First-principles data

r2SCAN+rVV10 run on amorphous SiO2 with 4.1 OH per nm², band of the torsion of OH bonded to Si (mixed with the motion of the slab's own bonds; skeletal bend at Si bonded to four O; one mode per cell) at the reacting site before the step O-H* + (O)2Hf(NEtMe)2* → (O)3Hf(NEtMe)* + HNEtMe (earlier: Hf(NEtMe)4 binds at O-H and loses NEtMe as HNEtMe, then the grafted group loses NEtMe as HNEtMe to another O-H), 1.5 nm² cell (remark: such values missed their lab check in r2SCAN+rVV10; one small patch, and a learned potential made the glass; less sure, as it couples to atoms that were held) finished: wave number (harmonic) = 764 1/cm